First-principles data

At the PBE0 level, TiGeSiO6 (P2) shows a calculated direct band gap of 6.857 eV.